* ScS2 (space group C2/m, no. 12): r2SCAN+rVV10 density 2.89 g/cm3, E_coh per atom 5.23 eV per atom